{"formula": "interstitial Mn in amorphous SiO2", "case": "charge state +1, ground-state site in each structural model, averaged over models", "xc": "DFT-r2SCAN", "remark": "this method missed its lab check; a learned potential made the glass", "distance from Mn to its nearest atom [Å]": 2.24}
{"formula": "H–P bond scission of PH* to H* + P* over Rh(111)", "xc": "rev-vdW-DF2", "remark": "this method missed its lab check; the saddle is mainly another motion than the bond's breaking", "activation barrier from the adsorbed reactant [eV]": 0.32}